formula	symmetry	system	method	remark	result
Ga3Al3As2Sb4	Pm	-	HSE06	-	computed widest DOS gap near the Fermi level EF 0.935 eV; computed ε(lowest unoccupied) − ε(highest occupied) 0.935 eV
LaZrPd6	P4/mmm	neutral Pd vacancy (next to 4 La and 8 Pd), 32-atom cell	r²SCAN	-	average outward movement of the atoms coordinating the defect site -0.016 angstrom; largest host-atom relaxation distance 0.078 angstrom
In4SbSe3	I4/mmm	(100) face, 8.8 Å slab	HSE06	doubtful: it includes the strain energy of another functional's geometry	surface energy 0.28 J/m²
GeCr2VSe4S2	P1	-	BEEF-vdW	doubtful: it includes the strain energy of another functional's geometry	ΔE_mix vs. R3 GeCr2VSe6 and R3 GeCr2VS6 13.58 meV/atom
monoclinic aluminum niobate	C2/m	-	HSE06	-	average distance between Al and its 6 nearest neighbours 1.910 angstrom
Eu3B2O6	R-3c	Be_B center, 1 in every 8 substituted	r²SCANh	-	computed widest DOS gap near the Fermi level EF 1.521 eV; computed ε(lowest unoccupied) − ε(highest occupied) 0.237 eV; total magnetization of the cell 83 μB; maximum spin magnetic moment on a single atom 6.791 μB
InGa5P3As3	Pmm2	As_Ga (q = 0) center (next to 4 As), vs. pure elements, 24 atoms/cell	PBEsol	-	energy of formation 2.04 eV
orthorhombic magnesium germanium nitride	-	Ga_Ge center, 1 in every 8 substituted	BLYP	doubtful: the moment doesn't fit the electron count, so bands are partly filled on this k-mesh	total magnetization of the cell 0.803 μB; maximum spin magnetic moment on a single atom 0.154 μB